First-principles data

Q: What does r2SCAN give for La4Ni4Ge2AsP (space group Imm2) (under uniaxial strain of +2.4% in the [010] direction, other dimensions fixed)?
A: The D(E) averaged from about 0.4 eV below to about 0.4 eV above EF is 0.664 states/eV per atom, the ΔE vs. the undeformed cell is 4.850 meV atom⁻¹ and the uniaxial stress (tension positive) is 3.200 GPa.

Task: estimate the r2SCAN result for PtPdHgIn (space group Pmmm) (at 12 GPa).
Answer: mean atomic volume 16 Å³/atom

Task: estimate the BEEF-vdW result for ZnGaSnBi3 (space group Imm2).
Answer: D(E) averaged from about 0.2 eV below to about 0.2 eV above EF 0.195 states/eV per atom

Task: estimate the HSE06 result for Al6PSb5 (space group Pmmm) (at 3 gigapascals).
Answer: computed band gap Eg 0.0 eV

Task: estimate the r2SCAN result for Ag5Sn2 (space group P-1).
Answer: longest Ag–neighbour distance in the first coordination sphere 3.163 Å

Task: estimate the rev-vdW-DF2 result for CrOBrCl3 (space group P1).
Answer: E_f -1.0 eV atom⁻¹

Q: What does SevenNet-0 (machine-learned potential) give for Hf2V3Rh (space group R-3m)?
A: The mean atomic volume is 17 Å³/atom.

Task: estimate the rev-vdW-DF2 result for W2MoS2Se2Te2 (space group P3m1) (-1.5% isotropic strain within the (0001) plane) (remark: doubtful: the gap is so narrow that the bands may be crossed or inverted).
Answer: computed band gap Eg 0.0 eV

Task: estimate the LAK result for MoPt3Co2 (space group P-6m2).
Answer: net magnetic moment μ 0.8 μB/atom

Q: What does r2SCAN give for Cd3SSe2 (space group P3m1) (+1.2% uniaxial strain along [0001])?
A: The mean atomic volume is 28 Å³/atom.

Task: estimate the PBEsol result for RbLiH2Br2Cl2 (space group P1) (remark: doubtful: it relaxed to a cell whose proportions differ from the given one's by over 8%).
Answer: direction-averaged hole mass mh (harmonic mean) 1.336 m₀ and relative energy taking the C2 atomic ordering with 67% unlike-species pairs as zero 1.594 meV atom⁻¹

Task: estimate the PBEsol result for Ru2Co3Ni2 (space group R3m) (remark: not the ground state).
Answer: D(E) averaged from about 0.2 eV below to about 0.2 eV above EF 1.415 states/eV per atom, spin polarization near the Fermi level -32.27 % and largest atomic spin magnetic moment 1.454 Bohr magnetons

Q: What does r2SCAN give for HfSn2S3Se3 (space group R3) (remark: doubtful: it includes the strain energy of another functional's geometry)?
A: The E_f is -0.8 eV atom⁻¹.

Task: estimate the HSE06 result for Ag2CdZn3Ga2S8 (space group P1) (at 2 gigapascals).
Answer: computed band gap Eg 2.8 eV

Q: What does PBEsol give for La4Cd4SiGe3 (space group C2)?
A: The ρ_calc is 6.982 g/cm³, the mean nearest-neighbour distance is 2.752 Å, the a-axis lattice constant is 6.207 Å, the length of lattice vector b is 15.46 Å, the c lattice constant is 6.204 Å and the conventional unit cell angle β is 90.16 °.

Q: What does r2SCAN give for Cs2NaNbOBr5 (space group I4mm) (remark: doubtful: the average over energy may be far from the value at the Fermi level itself, and can even change the other way)?
A: The D(E) averaged from about 0.2 eV below to about 0.2 eV above EF is 0.494 states/eV per atom.